At the r2SCAN+rVV10 level, the ligand transfer F* + SiHCl(CH3)2 → Cl* + SiHF(CH3)2, which hands Cl to a top Zr atom (originally bonded to 6 F) on β-ZrF4(-111) (1.80 nm² cell) (remark: this method missed its lab check on barriers; the barrier may be largely the molecule's release from another site) shows an energy barrier from the adsorbed state of 0.95 eV, an apparent activation barrier relative to the separated reactants of 0.30 eV, an energy barrier of the back reaction from the adsorbed products of 0.86 eV and an overall barrier including desorption (largest rise from any state to a later one) of 0.95 eV.

According to harmonic transition-state theory on optB88-vdW//rev-vdW-DF2, the reaction OSiO* → SiO* + O* on Al/Ir-terminated IrAl(110) (remark: the same calculation in rev-vdW-DF2 missed its lab check on barriers) has a log10 of the forward rate constant in s⁻¹ at 200 °C of -0.8, a log10 of the forward rate constant in s⁻¹ at 300 °C of 1.6 and a log10 of the forward rate constant in s⁻¹ at 400 °C of 3.3.

According to RPBE on r2SCAN geometries, random fcc Ir0.5Pt0.5 alloy with an intrinsic stacking fault on (111) (without segregation) (remark: the same calculation in r2SCAN missed its lab check) has a stacking-fault energy γSF of 309 mJ/m².

According to DD-PBE0 on HSE06 geometries, an oxygen divacancy in hexagonal La2O3 (charge +1, spin 1/2, on the O site with 6 La at a mean 2.73 Å and the O site with 4 La at a mean 2.39 Å, about Cs symmetry, nucleus: La with 6 O at 2.35 to 2.62 Å, 4.02 Å from the atom with the most spin) has a N↑ − N↓ in the atom's Voronoi cell of 0.135 electrons.

According to ωB97M-V//PBE0-D3(BJ), the gas-phase reaction Pt(CH3)3Cp → Pt(CH3)Cp + C2H6 (remark: not checked against measurements; a ground state's spin is unsure) has a molar enthalpy of reaction at 298 K of 93.9 kJ/mol.

At the ωB97M-V//r2SCAN+rVV10 level, SiH2Cl2 adsorbed on a free monolayer of h-BN (coverage 0.74 per nm², intact) (remark: not checked against measurements) shows an adsorption energy (negative if bound) of -0.37 eV.

At the optB88-vdW//rev-vdW-DF2 level, SiF3CH3(a) → CH3(a) + SiF3(a) on the iridium (111) surface (remark: the same calculation in rev-vdW-DF2 missed its lab check; a much lower path may exist; DFT didn't follow the whole path) shows an activation energy (Ea) relative to the adsorbed reactant state of 1.23 eV and a transition-state level on the energy profile, with the gas-phase reactant as zero of 0.84 eV.

At the harmonic transition-state theory on RPBE//rev-vdW-DF2 level, the surface reaction Ta(NH2)Br(ads) + H(ads) → Ta(NH2)(ads) + HBr(ads) on N-terminated ε-TaN(10-11) (remark: probably too high; no saddle, and the path may rise further) shows a log10 of the site-normalized forward rate constant in s⁻¹ at unit coverages, 200 °C of -20.3, a log10 of the site-normalized forward rate constant in s⁻¹ at unit coverages, 300 °C of -14.1, a log10 of the site-normalized forward rate constant in s⁻¹ at unit coverages, 400 °C of -9.8 and a log10 kb (s⁻¹ per site, unit coverages) at 300 °C of 11.7.

According to harmonic transition-state theory on RPBE//rev-vdW-DF2, Al(N(CH3)2)F* dissociation to AlF* + N(CH3)2* on γ-TiAl(110) (Al-terminated) has a log10 of the forward rate constant in s⁻¹ at 200 °C of 4.6, a log10 of the forward rate constant in s⁻¹ at 300 °C of 6.1, a log10 of the forward rate constant in s⁻¹ at 400 °C of 7.2 and a log10 kb (s⁻¹ per site, unit coverages) at 300 °C of 9.7.

According to DFT-r2SCAN, an In atom (neighbours O at 2.08, 2.11 and 2.14 Å; nearest metal In at 3.39 Å; 2.0 Å from the defect) with the most spin in its sphere at an O vacancy (charge +1; the missing O was bonded to 3 In; nearest metals In at 2.0 Å, In at 2.1 Å, In at 2.9 Å, In at 3.2 Å and In at 3.7 Å) in In-Zn-O in the amorphous phase (In:Zn at. ratio 2:1) (remark: a learned potential made the glass; it may ionize in a larger cell; this form is never the stable one in HSE06) has a s-projected atomic spin population (PAW sphere) of 0.119 electrons, a p-projected spin density integrated over the atomic PAW sphere of 0.061 electrons and a l = 2 spin population in the atom's PAW augmentation sphere of -0.001 electrons.

At the DFT-HSE06 level, a Si dangling bond back-bonded to three Si atoms near the Al2O3/Si(001) interface (0.9 Å into the Si from interface 1, the upper (001) face of Si against Al2O3) (remark: one site in one model; this method failed its lab check) shows an Et − Ev (+1/0), Si of 0.05 eV and an Et − Ev (0/-1), Si of 0.59 eV.

At the r2SCAN on r2SCAN+rVV10 geometries level, the amorphous SiO2 surface at a coverage of 4.1 Si-CH3 groups per nm² (remark: one small patch, and a learned potential made the glass) shows an ion-clamped dielectric constant in the middle of a thin slab, in the out-of-plane direction of 2.3.

According to rev-vdW-DF2, the reaction CHCHCHCHCCH* → CHCCHCHCCH* + H* on Mo(111) (remark: this method missed its lab check) has an activation energy (Ea) relative to the adsorbed reactant state of 0.15 eV.

At the scalar-relativistic r2SCAN level, an isolated Pd⁰–Bi⁰ atom pair (lowest electronic state found, relative to the separate atoms) (remark: not checked against measurements; lacks spin-orbit coupling, which matters here) shows an interatomic potential energy U(r) at r = 2 Å of 1.252 eV, an interatomic potential energy U(r) at r = 2.2 Å of -1.047 eV and an interatomic potential energy U(r) at r = 2.4 Å of -1.753 eV.

At the r2SCAN+rVV10 level, an In atom (in ClIn; bonded to Cl, and to 2 Ru of the surface) of reacted InCl3 (split into ClIn (on Ru) and 2 × Cl (on Al and Ru)) on RuAl(110) (clean surface) (coverage 1.00 per nm²) (remark: other products may be lower) shows an indium–chlorine bond length of 2.56 angstrom, a shortest In–Ru_surf bond distance of 2.59 angstrom, a maximum In–Ru bond distance to the substrate of 3.24 angstrom and a height z (z = 0 at the top heavy atom of the adsorbate-free surface) of 2.4 angstrom.

According to PBEsol ΔSCF on r2SCAN+rVV10 geometries, a C atom (in C5H5; bonded to H and 2 C, and to Rh of the surface; one of 5 alike) of the adsorbed product of the step RuCp2 → Ru(C5H5)* + C5H5* on bare Rh(111) (coverage 1.01 per nm²) (remark: its lab check passed, but had no case like this; the product may have lower forms) has a C 1s BE (vs. EF, one-point calibration to experiment) of 284.31 eV.